Computed values

* LaYO3 (P2/m): r2SCAN meta-GGA energy of formation -3.73 eV/atom
* WMoN (P2/m): r²SCAN+SOC density of states within about 0.2 eV of the Fermi level 0.523 states/eV per atom
* HfSiC2 (Pmc21), -3.6% biaxial strain in the (001) plane: HSE06 hybrid DFT longest distance from C to its first shell of neighbours 2.088 Å, strain normal to the (001) plane 5.120 %
* Hf₃ZrCN₃ (Pmm2, no. 25): HSE06 hybrid DFT calculated band gap 0.00 eV
* MgTiNi2 (Fm-3m): PET-OMat-S (machine-learned potential) (remark: without LO-TO splitting) top optical phonon 324 cm-1
* ordered AuGaSe₁.₅S₀.₅ (Cm, no. 8): rVV10 volume 26.4 Å³/atom
* HfZr3Cl8 (R3m): DD-PBE0 calculated smallest direct gap 1.490 eV
* PdP₂ (C2/c, no. 15): PBEsol+DMFT largest lasting moment of a d shell in the paramagnet 0.000 μB, largest instantaneous moment of a d shell 0.771 μB